Computed values

We ran DFT (PBEsol) on neutral interstitial Ga in rhombohedral AlGa8Pd6 [R-3, #148] (30-site supercell, all Δμ = 0 relative to the elemental phases) (remark: doubtful) and found that its E_f is 0.88 eV.
We ran HSE06 hybrid DFT on rhombohedral As2Cs4Mg [R-3m, #166] and found that its ΔHf is -0.46 eV/atom.
We ran DFT (PBEsol) on a Hg atom occupying an In lattice site in tetragonal AlAs5In4 [I-4, #82] (1 out of 16) and found that its computed E_LUMO − E_HOMO is 0.000 eV.
When a thin film exposing the (100) face of MnTa2W (~9 Å thick ({110} of the parent cubic lattice), outermost Mn replaced by Re) is calculated with DFT (PBEsol), the average nearest-neighbor distance is 2.672 Å, the separation of the outermost nuclei along the surface normal is 6.720 Å and the substituent–host nearest-neighbor distance in the film is 2.656 Å.